First-principles data

monoclinic ZrO₂ (P2₁/c, monoclinic), N–Mg complex (N_O–Mg_Zr), charge 0, spin 1/2, on the O site with 3 Zr at a mean 2.09 Å, about C1 symmetry, nucleus: O with 3 Zr at 2.03 to 2.14 Å, 2.67 Å from the atom with the most spin | HSE06 | isotropic ¹⁷O hyperfine coupling a -12.2 MHz | axial ¹⁷O hyperfine coupling b (A∥ = a + 2b) -5.58 MHz | quadrupole coupling eQVzz/h of ¹⁷O -0.59 MHz | field-gradient asymmetry η 0.70 | net spin on the atom (in its Voronoi cell) 0.033 electrons | net s spin on the atom (in its PAW sphere) 0.002 electrons
a free-standing (111) film of 6 cation layers cut from polar orthorhombic (Pca21) ZrO2, polar axis c, with 1 × (OH⁻ added on the positive face and H⁺ added on the negative face), doped with 2 Gd for Zr and 1 O vacancy per 46 Å² cell, dopants in the outermost cation layer at the polarization's positive face | one-shot HSE06 on r2SCAN+rVV10 orbitals and geometries (remark: the same calculation in r2SCAN+rVV10 missed its lab check; includes a lasting rearrangement of the host; the doped film is only metastable with the dopants in the middle) | segregation energy from the film's middle (negative if favorable) -1.092 eV per Gd